First-principles data

We ran r2SCAN+rVV10 on La<sub>2</sub>GeI<sub>2</sub> (space group No. 164) and found that its electron effective mass averaged in the layer plane is 0.31 m₀.
When Ge<sub>2</sub>SiH (space group No. 1) is calculated with r2SCAN+rVV10, the electron effective mass averaged in the layer plane is 0.13 m₀.
We ran r2SCAN+rVV10 on InGaS<sub>3</sub> (space group No. 160) and found that its electron effective mass averaged in the layer plane is 0.19 m₀.
We ran r2SCAN+rVV10 on Zn2P2S6 (space group C2/m) and found that its electron effective mass averaged in the layer plane is 0.27 m₀.